First-principles data

thallium iron bromide (TlFe2Br8) (space group C2/m, no. 12) | HSE | calculated Eg (direct): 0.89 eV | calculated energy gap including spin-orbit interaction: 0.87 eV